Simulation summary

Cu3Ti surface alloy on Cu(111), confined to the top layer by r²SCAN+rVV10 (remark: the added element's arrangement is assumed) → d-band center ε_d (top-layer Cu, vs. E_F) -3.17 eV, d-band center ε_d (top-layer Ti, vs. E_F) 0.29 eV